Calculated properties

[HSE06 on r²SCAN geometries] a-InGaZnO (In:Ga:Zn = 3:1:2), Zn atom (bonded to 4 O at 1.98 to 2.09 Å), defect-free quenched configuration #1 (remark: such values missed their lab check; a learned potential made the glass): nuclear quadrupole coupling constant C_Q of ⁶⁷Zn = 25.6 MHz
[rev-vdW-DF2] single Al-for-Ti substitution 1.1 Å under the mixed Si–Ti termination of Ti₅Si₃(0001): z(Al) − z(top atoms of clean surface) = -0.99 Å, Al offset from the lattice site = 0.14 Å, closest aluminum–silicon contact distance = 2.54 Å, closest aluminum–titanium contact distance = 2.81 Å, AIM atomic charge q_Al = 1.45 e, maximum host-atom displacement = 0.05 Å
[r²SCAN with HSE06 band edges] ScAl7N8 [Cm], Si on Al's site, an ordered alloy, on the 4b site with 4 N neighbours at a mean 1.89 Å, with the pure elements as reservoirs (remark: not checked against measurements): defect formation enthalpy with the Fermi energy at midgap = 0.45 eV, preferred defect charge q with the electron chemical potential at mid-gap = 1 e
[PBE0-D3(BJ)] gas-phase reaction AgEt → AgH + C2H4: modulus of the imaginary harmonic frequency of the transition structure = 1341 cm^-1, transition-state C-H bond length (bond being broken) = 1.654 Å, transition-state Ag-C bond length (bond being broken) = 2.241 Å, TS Ag-H bond distance (bond being made) = 1.830 Å
[r²SCAN+rVV10] amorphous ZrO2, one Ar atom, at one cell's bottleneck, in a ring of 5 Zr and 5 O atoms, centred 1.74 Å from the nearest atom of the undisturbed glass, closest contact Ar to O 2.36 Å, at the transition state (remark: a learned potential made the glass; bonds of the glass change; a lower path may be missing): net charge on the Ar atom by Bader partitioning = -0.04 e, maximum atomic displacement of the glass = 2.10 Å, strain energy of the glass network = 3.34 eV, deformation energy E_def remaining after guest removal = 1.26 eV
[DFT-HSE06] wurtzite GaN [P63mc], interstitial N next to interstitial N, charge +1, spin 1/2, about C1 symmetry, nucleus: N with 1 N at 1.39 Å and 3 Ga at 1.95 to 2.05 Å, 1.39 Å from the atom with the most spin: ¹⁴N A-tensor eigenvalue of smallest magnitude = 1.99 MHz, ¹⁴N A-tensor eigenvalue of intermediate magnitude = 2.20 MHz, largest-magnitude principal value of the ¹⁴N hyperfine tensor = 11.4 MHz, core contribution to A_iso(¹⁴N) = -2.25 MHz
[DFT-PBEsol] RuAl [Pm-3m, no. 221], Ru lattice sites left vacant at random, 11.8 defects per 100 lattice sites, i.e. 24% of the Ru sublattice: g(EF), electronic density of states per atom at the Fermi level = 0.67 states/(eV atom)
[DFT-r2SCAN] w-GaN:B with B at 16.7% of cation sites, (0001)-oriented film at +2% biaxial strain, single Ga₄₀B₈N₄₈ special quasirandom structure (remark: not checked against measurements): k_t² = 1.9 %
[r²SCAN with semicore states] a-InGaZnO₄ model prepared by cooling at 270 K/ps, O atom (bonded to 3 In at 2.05 to 2.10 Å), defect-free quenched configuration #1 (remark: such values missed their lab check; a learned potential made the glass): ¹⁷O quadrupolar coupling constant C_Q = 4.13 MHz
[ωB97M-V/SMD//B3LYP-D4 with no outer waters] [WO(C₄H₄O₅)(OH)₂] (solvent: water), distorted octahedral, singlet, ligand bound by 1 alcohol O and 2 carboxyl O, protonated at carboxyl O; ligand, in any protonation state: L-malate: highest occupied orbital eigenvalue εH = -10.378 eV, lowest virtual orbital energy εL (possibly a diffuse state) = -0.070 eV, implicit-solvent free energy of solvation = -124.8 kJ/mol, dipole moment μ = 12.35 D
[ωB97M-V//ωB97X-D3(BJ)] gaseous HfF3(NH3), name: amminetrifluorohafnium: Hf 6s component of the MO hosting the attached electron after geometry relaxation of the anion = 46 %, Hf 5d component of the MO hosting the attached electron after geometry relaxation of the anion = 41 %, fraction of the relaxed anion's excess-electron orbital outside the occupied free-atom shells = 8 %, excess-electron orbital RMS radius (optimised anion) = 2.4 Å
[r²SCAN+rVV10] tetragonal P4mm BaTiO₃(001) slab between two Co-terminated CoAl(001) contacts held at the same potential, 16 cation planes thick, ending in TiO2 below and BaO above, CsCl-type CoAl strained to fit the film, abrupt single-domain model, polarized toward the top interface, planes counted from the interface that the polarization points away from (remark: not checked against measurements): mean net Bader charge on the cations of cation layer 1 = 2.14 e, mean net Bader charge on the cations of cation layer 2 = 1.57 e, mean net Bader charge on the cations of cation layer 3 = 2.30 e, mean net Bader charge on the cations of cation layer 4 = 1.56 e, mean net Bader charge on the cations of cation layer 5 = 2.30 e, mean net Bader charge on the cations of cation layer 6 = 1.56 e
[RPBE] Σ67(972)[-111] symmetric tilt boundary in an fcc Rh bicrystal (remark: not checked against measurements): ideal work of separation = 2.98 J/m^2
[rev-vdW-DF2] surface reaction C₂H₅* + O* ⟶ CH₃CH* + OH* on the Ir(211) slab (remark: not checked against measurements): reaction energy for separately adsorbed reactants and products = -0.23 eV
[r²SCAN+rVV10//rev-vdW-DF2] Rh(C2H5)F2 adsorbed on Al/Rh-terminated RhAl(110) (remark: the same calculation in rev-vdW-DF2 missed its lab check): formation energy relative to Rh(s), CH₄(g), HF(g) and H₂(g) = 0.44 eV
[r²SCAN + transition-state theory with r²SCAN vibrations] Al3Ta [I4/mmm], Al on Ta's site paired with one Ta vacancy, D022 structure (remark: this method missed its lab check on diffusion in compounds): log10 of the defect diffusivity in the basal plane in cm²/s at 300 °C = -42.5
[r²SCAN+rVV10] polar Pca2_1 Hf₀.₅Zr₀.₅O₂(001) slab between the (110) faces of two molybdenum electrodes shorted together, 8 cation planes thick, ordered alloy, bcc Mo strained to fit the film, abrupt single-domain model, polarization counted from cubic fluorite, polarized from bottom to top, with one O vacancy in the outermost layer at the top interface, one per 79 Å², neutral cell, planes counted from the interface that the polarization points away from (remark: not checked against measurements): mean net Bader charge on the cations of cation layer 7 = 2.66 e, mean net Bader charge on the cations of cation layer 8 = 2.21 e
[PBE0-D3(BJ)] the gas-phase reaction Si(NEtMe)4 → Si(NEtMe)3 + NEtMe: Si-N internuclear distance to the outgoing ligand in the undissociated reactant = 1.723 Å, total Wiberg-Mayer bond order to the dissociating ligand = 0.81, relaxed force constant of the breaking bond = 408 N/m, q_Bader(leaving ligand) in the reactant = -0.79 e, vertical bond dissociation energy, electronic energy only = 422 kJ/mol
[DFT-HSE06] N_O in amorphous In-Ga-Zn-O (In:Ga:Zn = 2:1:1), former O site (originally 2 × Ga at 1.86/1.88 Å, 1 × Zn at 2.10 Å, 1 × In at 2.14 Å) (remark: a learned potential made the glass; not checked against measurements, and a related check on crystals missed; one site in one model): ε(1+/1-) − Ev = 1.30 eV
[PBEsol (partly with r²SCAN force constants) + T-matrix] Si-I, interstitial hydrogen, q = +1 (remark: not checked against measurements; rough, as an atom is too loosely held to be harmonic; rough, as it relaxed to another structure than r2SCAN's; that move may be an artifact of one k-point; rough, as its distortion may be an artifact of one k-point): phonon frequency at the scattering resonance = 6.4 THz
[DD-PBE0] interstitial oxygen in amorphous indium gallium zinc oxide (In:Ga:Zn = 1:4:1), site forming a peroxide O–O dimer in charge state 0, first O bound to In (2.19 Å) and In (2.19 Å), second to Ga (1.87 Å) and In (2.27 Å) (remark: a learned potential made the glass; not checked against measurements, and a related check on crystals missed; a single hole may be bound too weakly; one site in one model; includes a lasting rearrangement of the glass; a lower form of another sort isn't counted): Ec − ε(0/1-) = 1.46 eV, Ec − ε(1-/2-) = 2.28 eV, ε(0/1-) − Ev = 2.49 eV, ε(1-/2-) − Ev = 1.67 eV
[binary-encounter-Bethe (BEB) theory on Hartree-Fock orbitals with an ωB97M-V threshold] gaseous Rh(OH), name: hydroxorhodium (remark: not checked against measurements; Hartree-Fock's electronic state may differ from DFT's): electron-impact total ionization cross section (TICS) at 10 eV = 0.190 Å², electron-impact total ionization cross section (TICS) at 12 eV = 0.666 Å², electron-impact total ionization cross section (TICS) at 15 eV = 1.74 Å², electron-impact total ionization cross section (TICS) at 20 eV = 3.48 Å², electron-impact total ionization cross section (TICS) at 30 eV = 5.71 Å², electron-impact total ionization cross section (TICS) at 50 eV = 7.55 Å²
[LAK on r²SCAN geometries] a-InGaZnO (In:Ga:Zn = 4:1:1), O atom (bonded to 4 In; 3.84 Å from the defect) at interstitial H (charge +1; as a hydroxyl; nearest metals Zn at 2.3 Å, In at 2.6 Å, Ga at 2.7 Å, In at 2.7 Å and In at 2.9 Å) (remark: such values missed their lab check; a learned potential made the glass; includes a lasting rearrangement of the glass): ¹⁷O quadrupolar coupling constant C_Q = -1.09 MHz
[DD-PBE0 on r²SCAN geometries] Ba_i in a-SiN:H ([H] = 20 at.%), EF = Eg/2 above the VBM (remark: not checked against measurements; the glass is a bond-switching model; no lower charge was tried): thermodynamically stable charge state = 0.00 e
[optB88-vdW//r²SCAN+rVV10] amorphous SiO₂ with 4.1 OH per 100 Å² of surface, reaction O-[C3H9Si]* + MoOCl4 → O-MoCl4(O[C3H9Si])* at a full inhibitor layer of (dimethylamino)trimethylsilane (bound by SiMe3(NMe2) + H* → SiC3H9* + C2H7N; 2.8 per nm²), 1.45 nm² periodic slab model (remark: not checked against measurements; one patch of a glass that a learned potential made; the slab has a lower form): ΔE‡ relative to the separated reactants = 1.29 eV, ΔE‡ (from the adsorbed state) = 1.96 eV, reaction energy before product desorption, relative to the separated reactants = -0.13 eV
[DFT-r2SCAN] InN [P6₃mc, no. 186], I1-type BSF on (0001), 3% compressive strain normal to the plane, including the work done against the constant normal stress: normal displacement across the fault (positive for expansion) = 0.029 Å, electron potential-energy step across the fault, towards the cation face = -0.139 eV
[HSE06 (relaxed in HSE06)] an O vacancy holding one H in amorphous In-Ga oxide (In:Ga = 3:1), 14 sampled sites that can trap electrons, Fermi level at the conduction band minimum (remark: a learned potential made the glass; not checked against measurements): site fraction with stable q = +1 = 100 %
[PBE0-D3(BJ)//ωB97X-D3(BJ)] reactant complex of the gas-phase reaction Al(CH3CH(CH3)O)(CH3)2 + Si(OOH)(OSiH3)3 → Al(OOSi(OSiH3)3)(CH3)2 + CH3CH(CH3)OH, singlet; second reactant: a molecular model of a hydroperoxide; surface modeled: silica (remark: not checked against measurements): H − H(separated reactants) at 298 K = -109.5 kJ/mol
[optB88-vdW//r²SCAN+rVV10] bare Mo(110) surface, reaction MoCl5 → MoCl4* + Cl* at a full inhibitor layer of pivalic acid (bound by tBuCOOH → C5H9O* + O* + ½ H2; 2.6 per nm²), less one molecule per cell,, 1.54 nm² periodic slab model (remark: not checked against measurements): reaction energy before product desorption, relative to the separated reactants = -5.22 eV
[DFT-HSE06] alpha-Ge, platinum hopping between interstitial positions, path: the lowest for long-range travel, charge 0 (remark: the same calculation in r2SCAN missed its lab check): volume of migration, defined as +∂Em/∂p = -2.6 Å³, biaxial strain sensitivity of the activation energy for migration, (001) plane, tension positive, signed minimum over orientations = 11 meV/%, strain derivative of the migration barrier for biaxial strain in the (001) plane (tensile positive), maximum over orientations = 24 meV/%, minimum strain derivative of the migration barrier over orientations, uniaxial stress along [110] (tensile strain positive) = -11 meV/%, max. dE_m/dε over orientations (uniaxial stress ∥ [110], tensile ε > 0) = 34 meV/%
[r²SCAN-D4//PBE0-D3(BJ)] the gas-phase reaction SiBr3N(CH3)2 → SiBr3NCH3 + CH3: ΔHr(T = 298 K) = 321.6 kJ/mol
[DFT-r2SCAN] Mo_i in amorphous Ni₅₅W₄₅, inserted into the largest voids, then relaxed, average over sites (remark: this method missed its lab check; a learned potential made the glass; other atoms move most in some hops; single hops understate the barrier to diffusion): lowest barrier for a single hop = 2.23 eV